{"compound": "orthorhombic BaSnS₂", "space_group": "Pnma", "method": "r2SCAN+rVV10 shifted to the HSE06 gap", "refractive index along the a axis at 589 nm": 2.98, "refractive index nb at 589 nm": 2.87, "refractive index n in the crystallographic c direction at λ = 589 nm": 2.92}